DFT results

P63mc InN(11-20) on Fm-3m CrN(100) by r2SCAN+rVV10 → work of separation (WoS) 1.66 J/m2, smallest cross-interface atomic separation 2.07 Å, interface dipole 0.532 eV
SrZrO3(001) [Pnma] on an AlInAs2(112) [P-4m2] [zincblende (110)] substrate by r2SCAN+rVV10 → work of separation (WoS) 1.52 J/m2, smallest cross-interface atomic separation 1.78 Å, interface dipole -1.95 eV
Bi2Te3(0001) [R-3m] on a Si3N4(10-10) [P6_3/m] substrate, fit 2 by r2SCAN+rVV10 → work of separation (WoS) 0.662 J/m2, smallest cross-interface atomic separation 2.16 Å, interface dipole -0.834 eV
Ba4As2O(001) [I4/mmm] on a CaS(100) [Fm-3m] substrate, fit 2 by r2SCAN+rVV10 → work of separation (WoS) 0.471 J/m2, smallest cross-interface atomic separation 3.13 Å, interface dipole -0.265 eV
XeF4(10-2) [P2_1/c] on a CuGaS2(101) [I-42d] substrate by r2SCAN+rVV10 → work of separation (WoS) 1.43 J/m2, smallest cross-interface atomic separation 1.85 Å, interface dipole 3.15 eV
Im-3m Li(100) on Pm-3m NbIr3(100) by r2SCAN+rVV10 → work of separation (WoS) 3.44 J/m2, smallest cross-interface atomic separation 2.50 Å, ΔΦ (Li relative to NbIr3) -1.96 eV
Pm-3m LuMg(100) on Fm-3m VN(100) by r2SCAN+rVV10 → work of separation (WoS) 2.67 J/m2, smallest cross-interface atomic separation 2.17 Å, ΔΦ (LuMg relative to VN) -0.441 eV
Au(110) [Fm-3m] on a MgGeAs2(110) [I-42d] substrate by r2SCAN+rVV10 (remark: this method failed a lab check: work of separation) → work of separation (WoS) 1.48 J/m2
CdTe(100) [F-43m] on a Li2AgSb(100) [F-43m] substrate, fit 3 by r2SCAN+rVV10 → work of separation (WoS) 1.17 J/m2, smallest cross-interface atomic separation 2.85 Å, interface dipole 0.641 eV
HfTe3(001) [P2_1/m] on a Nb3Te(100) [Pm-3n] substrate by r2SCAN+rVV10 → work of separation (WoS) 2.05 J/m2, smallest cross-interface atomic separation 2.70 Å, ΔΦ (HfTe3 relative to Nb3Te) 1.17 eV
NaBr(100) [Fm-3m] on a CuI(100) [F-43m] substrate by r2SCAN+rVV10 → work of separation (WoS) 0.276 J/m2, smallest cross-interface atomic separation 2.47 Å, interface dipole -1.46 eV
AgCd2GaS4(010) [Pmn2_1] on a CaZn2P2(0001) [P-3m1] substrate by r2SCAN+rVV10 → work of separation (WoS) 0.918 J/m2, smallest cross-interface atomic separation 2.35 Å, interface dipole 0.747 eV
ZnAs2(100) [P2_1/c] on a NaCl(100) [Fm-3m] substrate by r2SCAN+rVV10 → work of separation (WoS) 0.223 J/m2, smallest cross-interface atomic separation 3.00 Å, interface dipole 0.148 eV
ZrNi3(10-10) [P6_3/mmc] on a La(0001) [P6_3/mmc] substrate by r2SCAN+rVV10 → work of separation (WoS) 3.28 J/m2, smallest cross-interface atomic separation 2.51 Å, ΔΦ (ZrNi3 relative to La) 1.52 eV
LaOF(101) [P4/nmm] on a MoO3(100) [Pnma] substrate by r2SCAN+rVV10 → work of separation (WoS) 0.402 J/m2, smallest cross-interface atomic separation 2.70 Å, interface dipole -0.546 eV
AuZn(110) [Pm-3m] on a Cu(110) [Fm-3m] substrate, fit 2 by r2SCAN+rVV10 → work of separation (WoS) 2.88 J/m2, smallest cross-interface atomic separation 2.45 Å, ΔΦ (AuZn relative to Cu) 0.399 eV